HfTiC2 (R-3m) by r²SCAN -> theoretical band gap 0.00 eV
LiUSiO5 (Cc, No. 9) by HSE -> theoretical band gap 4.00 eV
LaZrN2 (Fd-3m, No. 227) by r²SCAN+rVV10 -> theoretical band gap 0.00 eV
NaBC4O8 (I-42m) by HSE -> theoretical band gap 5.48 eV
Sr2CdSbP (Cmc21) by HSE06 with spin-orbit coupling -> theoretical band gap 0.96 eV
Ca3Al2Ge2 (Immm, No. 71) by r²SCAN -> theoretical band gap 0.00 eV
LiCd2SbTe (R3m, No. 160) by HSE -> theoretical band gap 0.45 eV
CaRhBN (P4/nmm, No. 129) by r²SCAN -> theoretical band gap 0.00 eV
KTl4F5 (I4/m, No. 87) by r²SCAN -> theoretical band gap 3.35 eV
Y4Pt3 (P4/mmm) by r²SCAN -> theoretical band gap 0.00 eV
ordered SrSn0.5Ge0.5O3 (I4/m, No. 87) by DD-r²SCANH with spin-orbit coupling -> theoretical band gap 4.13 eV
RbLi2AcF6 (P4/mmm) by HSE -> theoretical band gap 8.69 eV